Simulation summary

[PET-OMat-S (machine-learned potential)] (110)-oriented VAu3 surface (#129), 11.0 Å film: surface energy = 1.06 J/m^2
[HISS] (101)-oriented V5Cr4Ni surface (#123), 11.3 Å film (remark: doubtful: it includes the strain energy of another functional's geometry): surface energy = 3.12 J/m^2